Simulation summary

r2SCAN predicts that Mg1 Pd1 Te1 (#216) has a solar absorptance αs (opaque) of 66 %, a fraction of daylight transmitted by a 10-nm-thick film of 45 % and an average imaginary part of the interband relative permittivity (800–2500 nm) of 6.7.
r2SCAN predicts that Mn5Ga (Cmmm) has a second-order elastic constant C44 of 85.8 GPa, a second-order elastic constant C55 of 63.5 GPa and a second-order elastic constant C66 of 86.3 GPa.
r2SCAN predicts that Pd2 Pt1 Ti2 (#63) has an average Bader volume of Ti of 9.6 Å³, an average Bader volume of Pd of 17.7 Å³ and an average Bader volume of Pt of 22.2 Å³.
r2SCAN gives Ca1 F4 Nd2 S2 (#139) an electron band mass of 0.45 m0.